First-principles data

- Sc2Ir3Rh3B4 (P2/m), Ru substituting for Ir (site 1 of 2), 1 in 6: r2SCAN meta-GGA (remark: doubtful) M_tot per cell 1.008 Bohr magnetons
- Cr-Al compound CrAl7 (Fm-3m, no. 225), neutral Cr antisite on the Al site (next to 12 Al), 32-atom simulation cell: HSE06 hybrid DFT (remark: doubtful) M_tot per cell 17.63 Bohr magnetons
- Bi2O2Se (I4/mmm), Zn substituting for Bi, 1 in 10: r2SCAN meta-GGA (remark: doubtful) M_tot per cell 1 Bohr magnetons
- CdHg2SeTe2 (I-4m2, no. 119), Bi on the Te site, 1/10 substitution: r2SCAN+D4 (remark: doubtful) M_tot per cell 0.500 Bohr magnetons, maximum local spin moment 0.102 Bohr magnetons
- In6GaPAs6 (R3m, no. 160), neutral Ga antisite on the As site (site 1 of 6), 42-atom simulation cell: mBEEF (remark: doubtful: the moment doesn't fit the electron count, so bands are partly filled on this k-mesh) M_tot per cell 0.643 Bohr magnetons, maximum local spin moment 0.085 Bohr magnetons
- gallium telluride (Ga2Te5) (I4/m, no. 87), Sc on the Te site (3-fold site), 1/20 substitution: r2SCAN+rVV10 M_tot per cell 1 Bohr magnetons, maximum local spin moment 0.298 Bohr magnetons
- CuCo2O4 (Fd-3m), neutral Co vacancy, 28-atom cell: HSE06 hybrid DFT M_tot per cell 7 Bohr magnetons, maximum local spin moment 0.748 Bohr magnetons
- ordered HfS0.5Se1.5 (P3m1, no. 156), neutral Se vacancy defect (site 2 of 3), 24-atom simulation cell: rev-vdW-DF2 (remark: doubtful: the moment doesn't fit the electron count, so bands are partly filled on this k-mesh) M_tot per cell 1.5 Bohr magnetons, maximum local spin moment 0.221 Bohr magnetons
- ordered Mg0.4Cd0.6S (R3m, no. 160), Ag on the Mg site (site 1 of 2), 1/8 substitution: DFT (PBEsol) (remark: doubtful: the moment doesn't fit the electron count, so bands are partly filled on this k-mesh) M_tot per cell 0.555 Bohr magnetons, maximum local spin moment 0.107 Bohr magnetons
- reidite (ZrSiO4), Au on the Zr site, 25% Au substitution: LAK M_tot per cell 1 Bohr magnetons, maximum local spin moment 0.436 Bohr magnetons
- rhombohedral LaGaO3 (R-3c, no. 167), Nb on the La site, 1/6 substitution: r2SCAN+D3(BJ)-ATM M_tot per cell 2 Bohr magnetons, maximum local spin moment 1.196 Bohr magnetons
- Cd8S5SeTe2 (Pmm2, no. 25), Mn on the Cd site (site 1 of 6), 1/16 substitution: r2SCAN meta-GGA M_tot per cell 5 Bohr magnetons, maximum local spin moment 4.375 Bohr magnetons
- Ga2Al2B3As7 (I-4m2, no. 119), S on the As site (site 1 of 4), 7.14% S substitution: TASK M_tot per cell 0.985 Bohr magnetons, maximum local spin moment 0.371 Bohr magnetons
- SiO2 (P6_322, no. 182), Mg on the Si site, 25% Mg substitution: r2SCAN+D3(BJ) M_tot per cell 2 Bohr magnetons, maximum local spin moment 0.476 Bohr magnetons
- calcium aluminum oxide (CaAl2O4) (P2_1/m, no. 11), C on the O site (site 3 of 4), 12.5% C substitution: PBEsol+SOC M_tot per cell 2 Bohr magnetons, maximum local spin moment 0.740 Bohr magnetons, magnitude of the largest atomic orbital magnetic moment 0.000 Bohr magnetons
- ordered Sr0.5Ca0.5O2 (C2, no. 5), La on the Ca site, 1/9 substitution: r2SCAN+D4 M_tot per cell 1 Bohr magnetons, maximum local spin moment 0.521 Bohr magnetons